Calculated properties

formula; case; method; remark; hydrogen binding energy with respect to interstitial H 6.3 Å into amorphous In3GaZn2O8 (positive = bound), Fermi level at the valence-band maximum of amorphous In3GaZn2O8 [eV]; H dissociation energy to interstitial H 6.3 Å into a-In3GaZn2O8, EF at mid-gap of a-In3GaZn2O8 [eV]; hydrogen binding energy with respect to interstitial H 6.3 Å into amorphous In3GaZn2O8 (positive = bound), Fermi level at the conduction-band minimum of amorphous In3GaZn2O8 [eV]
W on In's site with added H near the interface of amorphous HfO2 on amorphous In3GaZn2O8; 3.0 Å into the amorphous In3GaZn2O8 from interface 1; hybrid DFT (HSE06); "one site in one model; the passivant doesn't stay bonded at the defect; not checked against measurements"; -0.30; -0.30; -0.57